At the PBE0-D3(BJ)/SMD//B3LYP-D4 with no outer waters level, the ligand substitution reaction [Bi(C₂H₃N₃)(H₂O)₇]³⁺ + C₂H₃N₃ → [Bi(C₂H₃N₃)₂(H₂O)₆]³⁺ + H₂O in water (ligand, in any protonation state: 1,2,4-triazole) (remark: the same calculation in ωB97M-V/SMD missed its lab check; the method's mean absolute error on like measurements is 10.0 log units) shows a log K for binding at 25 °C of 0.5.
At the r2SCAN-D4/SMD//B3LYP-D4 with 12 explicit outer waters level, the aqueous equilibrium [Cu(NO3)2(H2O)2]⁻ + NO3⁻ ⇌ [Cu(NO3)3(H2O)]²⁻ + H2O (ligand, in any protonation state: nitrate) (remark: the same calculation in ωB97M-V/SMD missed its lab check; the method's mean absolute error on like measurements is 2.9 log units) shows a log K for binding at 25 °C of 0.8.
According to PBE0-D3(BJ)/SMD//B3LYP-D4 with 12 explicit outer waters, [Mn(H₂O)₆]³⁺(aq) + C₂O₄²⁻(aq) ⇌ [Mn(C₂O₄)(H₂O)₄]⁺(aq) + 2 H₂O (ligand, in any protonation state: oxalate) (remark: the same calculation in ωB97M-V/SMD missed its lab check; the method's mean absolute error on like measurements is 3.3 log units) has a log K for binding at 25 °C of 14.7.
At the ωB97M-V/SMD//B3LYP-D4 with 12 explicit outer waters plus a DLPNO-CCSD(T) correction found without them level, the aqueous-phase ligand exchange [Pd(C₂H₄NO₂)(H₂O)₂]⁺ + C₂H₄NO₂⁻ → [Pd(C₂H₄NO₂)₂] + 2 H₂O (ligand, in any protonation state: glycinate) (remark: the same calculation in ωB97M-V/SMD missed its lab check; the method's mean absolute error on like measurements is 2.3 log units) shows a log K for binding at 25 °C of 13.5.
At the LC-ωPBE-D3(BJ)/SMD//B3LYP-D4 with no outer waters level, the ligand exchange reaction [Cd(C₂H₃N₃)(H₂O)₅]²⁺ + C₂H₃N₃ → [Cd(C₂H₃N₃)₂(H₂O)₄]²⁺ + H₂O in water (ligand, in any protonation state: 1,2,4-triazole) (remark: the same calculation in ωB97M-V/SMD missed its lab check; the method's mean absolute error on like measurements is 10.4 log units) shows a log K for binding at 25 °C of 0.9.
At the ωB97M-V/C-PCM//B3LYP-D4 with no outer waters level, the reaction [Ce(H₂O)₈]³⁺ + C₆H₁₅NO₃ ⇌ [Ce(C₆H₁₅NO₃)(H₂O)₅]³⁺ + 3 H₂O in aqueous solution (ligand, in any protonation state: triethanolamine) (remark: the same calculation in ωB97M-V/SMD missed its lab check) shows a log K for binding at 25 °C of 9.7.
According to ωB97M-V/SMD//B3LYP-D4 with 12 explicit outer waters, [Fe(H₂O)₆]³⁺(aq) + C₅H₇NO₄²⁻(aq) ⇌ [Fe(C₅H₈NO₄)(OH)(H₂O)₃]⁺(aq) + 2 H₂O (ligand, in any protonation state: L-glutamate) (remark: this method missed its lab check; the method's mean absolute error on like measurements is 2.5 log units) has a log K for binding at 25 °C of 12.3 and a ΔG°_rxn(25 °C) of -70.0 kJ/mol.
According to PBE0-D3(BJ)/SMD//B3LYP-D4 with no outer waters, [Rh(H₂O)₆]³⁺(aq) + C₃H₂O₄²⁻(aq) ⇌ [Rh(C₃H₂O₄)(H₂O)₄]⁺(aq) + 2 H₂O (ligand, in any protonation state: malonate) (remark: the same calculation in ωB97M-V/SMD missed its lab check; the method's mean absolute error on like measurements is 10.0 log units) has a log K for binding at 25 °C of 29.5.
According to DLPNO-CCSD(T)/CBS//B3LYP-D4 plus ωB97M-V/SMD solvation with no outer waters, the reaction [Ir(H₂O)₆]³⁺ + C₂H₈N₂ ⇌ [Ir(C₂H₈N₂)(H₂O)₄]³⁺ + 2 H₂O in aqueous solution (ligand, in any protonation state: ethylenediamine) (remark: the same calculation in ωB97M-V/SMD missed its lab check; the method's mean absolute error on like measurements is 9.5 log units) has a log K for binding at 25 °C of 37.6.
At the ωB97M-V/SMD//B3LYP-D4 with 12 explicit outer waters level, the reaction [Ru(C₂H₈N₂)₂(H₂O)₂]³⁺ + C₂H₈N₂ ⇌ [Ru(C₂H₈N₂)₃]³⁺ + 2 H₂O in aqueous solution (ligand, in any protonation state: ethylenediamine) (remark: this method missed its lab check; the method's mean absolute error on like measurements is 2.5 log units; a structure keeps a stray imaginary mode) shows a log K for binding at 25 °C of 15.2 and a ΔG°_rxn(25 °C) of -86.8 kJ/mol.
According to ωB97M-V/SMD//B3LYP-D4 with 12 explicit outer waters, the aqueous equilibrium [Ce(H2O)8]³⁺ + CO3²⁻ ⇌ [Ce(CO3)(H2O)7]⁺ + H2O (ligand, in any protonation state: carbonate) (remark: this method missed its lab check; the method's mean absolute error on like measurements is 2.5 log units) has a log K for binding at 25 °C of 10.5 and a ΔG°_rxn(25 °C) of -60.1 kJ/mol.
According to PBE0-D3(BJ)/SMD//B3LYP-D4 with 12 explicit outer waters, the aqueous equilibrium [Ce(H2O)8]³⁺ + C6H12NO4⁻ ⇌ [Ce(C6H12NO4)(H2O)4]²⁺ + 4 H2O (ligand, in any protonation state: bicinate) (remark: the same calculation in ωB97M-V/SMD missed its lab check; the method's mean absolute error on like measurements is 3.3 log units) has a log K for binding at 25 °C of 10.4.
At the ωB97M-V/C-PCM//B3LYP-D4 with no outer waters level, the ligand substitution reaction [Co(C₂H₃N₃)(H₂O)₅]³⁺ + C₂H₃N₃ → [Co(C₂H₃N₃)₂(H₂O)₄]³⁺ + H₂O in water (ligand, in any protonation state: 1,2,4-triazole) (remark: the same calculation in ωB97M-V/SMD missed its lab check) shows a log K for binding at 25 °C of 12.0.
At the ωB97M-V/C-PCM//B3LYP-D4 with no outer waters level, the aqueous equilibrium [Pb(C2H3O2)(H2O)3]⁺ + C2H3O2⁻ ⇌ [Pb(C2H3O2)2(H2O)] + 2 H2O (ligand, in any protonation state: acetate) (remark: the same calculation in ωB97M-V/SMD missed its lab check) shows a log K for binding at 25 °C of 11.4.
At the r2SCAN-D4/SMD//B3LYP-D4 with no outer waters level, the aqueous equilibrium [VO(H2O)5]²⁺ + C5H7O2⁻ ⇌ [VO(C5H7O2)(H2O)3]⁺ + 2 H2O (ligand, in any protonation state: acetylacetonate) (remark: the same calculation in ωB97M-V/SMD missed its lab check; the method's mean absolute error on like measurements is 10.1 log units) shows a log K for binding at 25 °C of 23.9.
At the DLPNO-CCSD(T)/CBS//B3LYP-D4 plus ωB97M-V/SMD solvation with no outer waters level, C₂H₂N₃⁻ binding to [Ir(H₂O)₆]³⁺ in water (giving [Ir(C₂H₃N₃)(OH)(H₂O)₄]²⁺ + H₂O) (ligand, in any protonation state: 1,2,4-triazole) (remark: the same calculation in ωB97M-V/SMD missed its lab check; the method's mean absolute error on like measurements is 9.5 log units) shows a log K for binding at 25 °C of 29.3.
At the LC-ωPBE-D3(BJ)/SMD//B3LYP-D4 with no outer waters level, the aqueous equilibrium [Cd(H2PO4)(H2O)5]⁺ + H2PO4⁻ ⇌ [Cd(H2PO4)2(H2O)4] + H2O (ligand, in any protonation state: phosphate) (remark: the same calculation in ωB97M-V/SMD missed its lab check; the method's mean absolute error on like measurements is 10.4 log units) shows a log K for binding at 25 °C of 7.8.
At the r2SCAN-D4/SMD//B3LYP-D4 with no outer waters level, [Pb(H₂O)₆]²⁺(aq) + C₁₀H₁₂N₂O₈⁴⁻(aq) ⇌ [Pb(C₁₀H₁₂N₂O₈)]²⁻(aq) + 6 H₂O (ligand, in any protonation state: ethylenediaminetetraacetate) (remark: the same calculation in ωB97M-V/SMD missed its lab check; the method's mean absolute error on like measurements is 10.1 log units) shows a log K for binding at 25 °C of 40.3.
At the r2SCAN-D4/SMD//B3LYP-D4 with no outer waters level, the aqueous equilibrium [Ir(H2O)6]³⁺ + C3H3N2⁻ ⇌ [Ir(C3H4N2)(OH)(H2O)4]²⁺ + H2O (ligand, in any protonation state: pyrazole) (remark: the same calculation in ωB97M-V/SMD missed its lab check; the method's mean absolute error on like measurements is 10.1 log units) shows a log K for binding at 25 °C of 36.4.
At the ωB97M-V/SMD//B3LYP-D4 with 12 explicit outer waters plus a DLPNO-CCSD(T) correction found without them level, the ligand substitution reaction [Rh(H₂O)₆]³⁺ + C₃H₄N₂ → [Rh(C₃H₄N₂)(H₂O)₅]³⁺ + H₂O in water (ligand, in any protonation state: imidazole) (remark: the same calculation in ωB97M-V/SMD missed its lab check; the method's mean absolute error on like measurements is 2.3 log units) shows a log K for binding at 25 °C of 13.3.